Simulation summary

| Crystal | Symmetry | Case | Method | Result |
|---|---|---|---|---|
| monoclinic zirconium oxide | - | Ir substitutional on Zr (Ir(Zr)), defect charge of -3 | r2SCAN meta-GGA | average Bader charge of 2 Zr atoms 3.1 Å from the defect center 2.58 e; Bader partial charge q on one zirconium atom lying 3.4 Å from the defect center 2.64 e; Bader partial charge q on one zirconium atom lying 3.5 Å from the defect center 2.65 e; Bader partial charge q on one oxygen atom lying 3.6 Å from the defect center -1.35 e; Bader partial charge q on one oxygen atom lying 3.7 Å from the defect center -1.36 e; Bader partial charge q on one zirconium atom lying 3.7 Å from the defect center 2.62 e |
| cubic Ir (iridium) | #225 | cleavage along a (111) plane doped with Zr at Ir sites, 3.91 Zr atoms/nm² (1 per 4 primitive in-plane cells), charge-neutral supercell, cleavage plane between atomic layers 2.22 Å apart, Zr in the crystal prior to cleavage | r2SCAN meta-GGA | q_Bader(Zr) 1.80 e; d_min(Zr-Ir) 2.718 Å; out-of-plane expansion at the sheet 0.13 Å |
| AlN (aluminum nitride) | - | Zr–Zr defect pair (Zr(Al)–Zr(Al)), charge -2, atom: Zr with 5 N at 2.14 to 2.73 Å and 1 Zr at 2.74 Å, part of the defect | r2SCAN meta-GGA | ground-state partial charge on zirconium from Bader analysis 1.49 e |